Computed values

formula  space group  case  functional  remark  result
MgPb2SSe2  Imm2  (100) surface, 4.1 Å film  r²SCAN+SOC  -  computed band gap Eg 2.08 eV
MgYSc2Zn4  R-3m  -  PET-OMat-S (machine-learned potential)  -  bulk modulus B0 63 GPa
tetragonal Bi4Mg2SrBa  I4mm  -  DFT-r2SCAN  -  atomic volume 33.5 Å³ per atom
rhombohedral LaB2C  R-3m  Ta_La (3-fold site), site fraction 1/6  DFT-r2SCAN  -  substitutional energy 2.18 eV
tetragonal Cu3AgSr2As4  P-4m2  neutral V_Cu (4-fold site), 30-atom supercell  DFT-PBEsol  -  electronic density of states near the Fermi level (within about 0.4 eV) 0.363 states/eV per atom
monoclinic Zn3Cd2S5  Cm  neutral V_S (site 2 of 5), 30-atom cell, μi = μi(pure element)  DFT (LDA)  doubtful: it includes the strain energy of another functional's geometry  E_form 3.79 eV
tetragonal Pd2Fe5V  I4/mmm  -  DFT-PBEsol  doubtful  unit-cell parameter a 3.876 Å; c-axis length 12.98 Å; volumetric mass density 9.242 g/cm³; average distance from each atom to its closest neighbor 2.478 Å; average nearest-neighbor distance around V (CN = 12) 2.531 Å
rhombohedral CuRh3Y2  R-3m  -  DFT-PBEsol  -  electronic density of states near the Fermi level (within about 0.4 eV) 0.739 states/eV per atom
trigonal HfZnN2  P3m1  Ge_N (6-fold site), site fraction 1/18  DFT-HSE06  doubtful: it includes the strain energy of another functional's geometry  substitutional energy 4.83 eV
tetragonal SnPtSc2  P4/mmm  (110) surface, film thickness 9.3 Å  DFT-r2SCAN  -  specific surface energy 0.90 J/m2
monoclinic SnBi4SiO10  Cm  -  LAK  doubtful  orientationally averaged effective hole mass (harmonic average) 1.555 m0
hexagonal Ni6Ge2Si  P-62m  (10-10) surface, film thickness 11.1 Å  HSE12s  -  vacuum work function 4.88 eV
CaNiSi3  I4mm  neutral Ni-on-Ca antisite, 25-atom cell  DFT (LDA)  -  electronic density of states near the Fermi level (within about 0.4 eV) 0.337 states/eV per atom
tetragonal Ca3SrBa4  P4/mmm  Zr_Sr, site fraction 1/4  DFT-r2SCAN  -  unit-cell parameter a 6.765 Å; c-axis length 9.416 Å; ⟨dNN⟩ (dopant site, 8-fold coordination) 3.861 Å; relative change in mean atomic volume -3.990 %
tetragonal VY2AsO8  I-4m2  (100) surface, film thickness 3.5 Å  rSCAN  doubtful: it includes the strain energy of another functional's geometry  specific surface energy 0.75 J/m2
cubic AgAuCaSr  F-43m  (110) surface, film thickness 7.9 Å  MS0  -  vacuum work function 2.67 eV
TiCo2Al3  P4/mmm  (110) surface, 6.0 Å film  DFT-HSE06  -  computed band gap Eg 0.00 eV
orthorhombic cesium tetrabromogallate (CsGaBr4)  Pnma  neutral V_Cs, 24-atom supercell  optB88-vdW  doubtful  M_tot per cell 0.427 μ_B; largest local magnetic moment (spin contribution) 0.107 μ_B
rhombohedral MoTi4C4N  R-3m  neutral H_i, 40-atom supercell  DFT-r2SCAN  -  maximum host-atom displacement 0.145 Å
Lu5Sn3O  Fmmm  neutral O vacancy, 36-atom cell  DFT-HSE06  -  electronic density of states near the Fermi level (within about 0.4 eV) 0.468 states/eV per atom
RuO2  P42/mnm  P substituting for Ru, 1 in 8  DFT-r2SCAN  -  electronic density of states near the Fermi level (within about 0.4 eV) 0.584 states/eV per atom
tetragonal Rh5Y2P2  P4/mmm  neutral V_P, 36-atom cell, μi = μi(pure element)  PET-OMAD-S (machine-learned potential)  -  E_form 3.55 eV
rhombohedral Al2Cu3  R-3m  (10-11) surface, film thickness 9.3 Å  DFT-r2SCAN  -  average distance from each atom to its closest neighbor 2.486 Å; distance between the top and bottom atomic planes of the slab 8.297 Å; min. internuclear distance 2.441 Å
tetragonal Rh2LaP2  P4/nmm  (100) surface, film thickness 12.5 Å  vdW-DF3-opt2  -  computed band gap Eg 0.00 eV